Calculated properties

formula	system	method	remark	initial-state part of the Be 1s shift (relative to Be on Ga's site at charge -1) [eV]	final-state (screening) part of the Be 1s shift (relative to Be on Ga's site at charge -1) [eV]
beta-gallium sesquioxide	(Be_Ga–Vac_O) defect complex, charge +1, on the O site with 3 Ga at 1.84 to 1.94 Å and the Ga site with 4 O at 1.84 to 1.87 Å, atom: Be with 3 O at 1.56 to 1.58 Å, part of the defect	r2SCAN ΔSCF	such values missed their lab check, which had only other elements; functionals differ on Be's initial-state shifts	0.62	0.19